{"formula": "Hf₃ZrPd₄Ge₄", "sg": "Pm, no. 6", "xc": "HSE06 hybrid DFT", "remark": "doubtful: it includes the strain energy of another functional's geometry", "ΔE_mix vs. Pnma ZrPdGe and Pnma HfPdGe [meV/atom]": -1.166}